First-principles data

crystal & symmetry & theory & result \\
\hline
NiAm6Si2S14 & P3, no. 143 & r2SCAN meta-GGA & enthalpy of formation -1.56 eV atom⁻¹ \\
Co6Ga5 & C2/m, no. 12 & r2SCAN meta-GGA & DOS at E_F 0.31 per eV per atom \\
ordered Sr0.5Ca0.5Si & Amm2, no. 38 & r2SCAN meta-GGA & CIE 1976 lightness 69; a* -8; CIELAB b* 0.00; chroma in the CIE L*a*b* colour space 8 \\
BiV5O10 & P1, no. 1 & r2SCAN+U & 300 K effective density of valence-band states N_V 6.2e+19 cm^-3; energy separation to the next valence band of the same spin 0.06 eV; depth of the opposite-spin valence-band top below the VBM 0.27 eV \\
SrBiO(BO3) & P2_1/c, no. 14 & r2SCAN meta-GGA & energy above the hull (EAH) 0.0 meV/atom; cohesive energy per atom 5.50 eV atom⁻¹; crystallographic density D_x 6.12 g cm⁻³; formation energy E_f calculated with spin–orbit coupling (SOC) -2.346 eV atom⁻¹ \\
Ag2In2SnS6 & C2/m, no. 12 & r2SCAN meta-GGA & enthalpy of formation -0.53 eV atom⁻¹ \\
CuNi2TeO6 & P1, no. 1 & r2SCAN+U & bulk/shear modulus ratio 2.55; longitudinal acoustic velocity 6.37 km s⁻¹; transverse sound velocity 3.23 km s⁻¹; mean sound speed 3.63 km s⁻¹; Debye temperature 492 K; minimum lattice thermal conductivity 1.5 W/m·K \\
CuPtIrS4 & Imma, no. 74 & r2SCAN meta-GGA & number of electrons in occupied 3d states per Cu atom 9.7; VBM-referenced center of mass of the occupied Cu 3d partial DOS -2.23 eV; number of electrons in occupied 5d states per Pt atom 8.3; VBM-referenced center of mass of the occupied Pt 5d partial DOS -4.53 eV; number of electrons in occupied 5d states per Ir atom 7.6; VBM-referenced center of mass of the occupied Ir 5d partial DOS -2.97 eV \\